Calculated properties

Compound & Case & Theory & Remark & Harmonic wavenumber (intensity-weighted mean) [cm-1] & Harmonic wavenumber with D in place of H [cm-1] \\
\hline
amorphous SiO2 with 4.1 OH per nm² & band of the Si-O stretch of OH bonded to Si (mixed with the motion of the slab's own bonds; bend of OH bonded to Si; 5 modes per cell) at the reacting site before the step O-H* + HfCl4 → O-HfCl3* + HCl, 1.5 nm² cell & r2SCAN+rVV10 & such values missed their lab check in r2SCAN+rVV10; one small patch, and a learned potential made the glass & 964 & 932 \\